LDA predicts that Nb2Ta3Se4 (Cm, no. 8) (remark: doubtful: it includes the strain energy of another functional's geometry) has an E_form of -0.6 eV per atom.

r2SCAN gives an As-for-Ru substitution in Ru2Ca2O7 (I4_1/amd, no. 141) (1-in-8 replacement) a substitution energy E_sub of -0.7 eV.

PBEsol gives the (001) body-centered cubic vanadium metal surface (film 7.4 angstroms in thickness) a density of states N(E) averaged over approximately EF ± 0.2 eV of 1.078 states/eV per atom.

WC gives MoTi3 (Fm-3m, no. 225) (remark: doubtful: it includes the strain energy of another functional's geometry) an alloy formation energy referenced to the Im-3m phases of molybdenum and titanium of -77.66 meV per atom.